* rhombohedral Cu6SnWSe7S (space group R3m): r²SCAN+SOC mixing enthalpy with respect to F-43m Cu6SnWSe8 and F-43m Cu6SnWS8 5.880 meV atom⁻¹